Crystal, System, Functional, Remark, Onset of the O K-edge absorption (where the cross-section reaches 0.25 Mb) [eV], Centroid of the O K-edge absorption (over 528 to 548 eV) [eV], Peak energy of the O K-edge absorption (1st of 3 peaks) [eV], Peak energy of the O K-edge absorption (2nd of 3 peaks) [eV], Peak energy of the O K-edge absorption (3rd of 3 peaks) [eV]
reduced-density amorphous InGaZnO4 (ρ = 5.53 g cm⁻³), "O atom (neighbours Zn at 1.95 Å (which has 3 O), Zn at 1.95 Å (4 O), In at 2.08 Å (5 O); 3.38 Å from the defect) at an O vacancy (charge 0; the missing O was bonded to 1 In, 1 Ga and 2 Zn; nearest metals In at 1.9 Å, Zn at 2.0 Å, Zn at 2.2 Å, Ga at 2.3 Å and Zn at 3.6 Å), broadened by 1 eV, energy scale aligned to the experimental peak of ZnO", r2SCAN with a full core hole, such values missed their lab check; a learned potential made the glass, 530.92, 538.17, 535.9, 537.5, 546.1
amorphous Ga-Zn oxide (Ga:Zn = 5:1), "O atom (neighbours Ga at 1.78 Å (which has 4 O), Ga at 1.79 Å (5 O); 2.93 Å from the defect) at an O vacancy (charge 0; the missing O was bonded to 3 Ga; nearest metals Ga at 1.4 Å, Ga at 1.5 Å, Ga at 2.1 Å, Ga at 3.2 Å and Ga at 3.3 Å), 1 eV broadening, energy scale calibrated to ZnO's measured peak", LAK with a full core hole on r2SCAN geometries, such values missed their lab check; a learned potential made the glass, 531.50, 538.68, 533.5, 537.9, 543.5